First-principles data

compound; symmetry; system; theory; remark; highest optical phonon frequency at Γ [cm⁻¹]
SrCu2SiS4; I-42m; -; r2SCAN+D3(BJ)-ATM; without LO-TO splitting; 527
PtIn2; Fm-3m; +2.25% uniaxial strain along [110]; HSE03+SOC; without LO-TO splitting; 140
NbMoNiAl; F-43m; -; r2SCAN; without LO-TO splitting; 299
WTaS2Se2; #156; -; rVV10; without LO-TO splitting; 384
Al2B; P-3m1; -; HSE06; without LO-TO splitting; 1073
MgCu2SnTe4; I-42m; -; LDA; without LO-TO splitting; 280
V3Ta2TiC3; #156; -; PBEsol; without LO-TO splitting; 678
Cu10PtCo; #12; under an applied pressure of 1.5 GPa; EAM (force field); without LO-TO splitting; 296
Ag2CdPt; #187; -; SevenNet-0 (machine-learned potential); without LO-TO splitting; 141
AlAu6Ta; #123; at the lattice parameters of TaPt6Al; r2SCAN; without LO-TO splitting; 258
Al4Rh3Ru; #123; at the lattice parameters of RuCo3Al4; r2SCAN; without LO-TO splitting; 489
Fr2KYI6; Fm-3m; -; PET-MAD-S 1.6 (machine-learned potential); without LO-TO splitting; 157